DFT results

Task: estimate the HSEsol result for Heusler SnCuNi2 ((111) biaxial strain, ε = -3%).
Answer: computed E_g 0.00 eV